With r²SCAN+rVV10 on rescaled r²SCAN geometries, we obtain for migration of the N interstitial in TiAl3 (titanium trialuminide) [I4/mmm] (remark: not checked against measurements) an activation energy for migration in the (001) plane neglecting zero-point energy of 1.49 eV and a diffusion barrier in the (001) plane with r2SCAN zero-point correction of 1.48 eV.

Calculations on O migration by the interstitial mechanism in TiB2 [P6/mmm] with r²SCAN+rVV10 on rescaled r²SCAN geometries (remark: not checked against measurements) yield an activation energy for migration in the (001) plane neglecting zero-point energy of 0.79 eV and a diffusion barrier in the (001) plane with r2SCAN zero-point correction of 0.75 eV.

With RPBE on rescaled r²SCAN geometries, we obtain for migration of the Cl interstitial in Ta2N (ditantalum nitride) [P-31m] (resting state: Cl_N + kicked-out N) (remark: not checked against measurements; the lowest interstitial has a host atom off its site, which may take a high barrier to reach; the small cell strains the saddle, raising its energy; reaching this path from the most stable site may cost more) an activation energy for migration in the (001) plane neglecting zero-point energy of 0.55 eV and a diffusion barrier in the (001) plane with r2SCAN zero-point correction of 0.54 eV.